PBEsol predicts that SnMgLi (P6₃/mmc) has an electronic density of states near the Fermi level (within about 0.2 eV) of 0.380 states/eV per atom.
PBE gives VSi₃C₄ (P3m1) (fixed ZrSi₃C₄ cell) (remark: doubtful) an electronic density of states near the Fermi level (within about 0.2 eV) of 0.203 states/eV per atom and a spin polarisation in the vicinity of the Fermi level of 39.66 %.
LDA (VWN)+SOC gives a two-dimensional structure of ordered Cd₀.₅Mg₀.₅Cl₂ a theoretical minimum direct energy gap of 3.885 eV.
PBE predicts that AgLi₄Cl₅ (R3̄m) (uniaxial strain ∥ [112̄0]: +1%) has an electron effective mass m* of 0.71 m_e.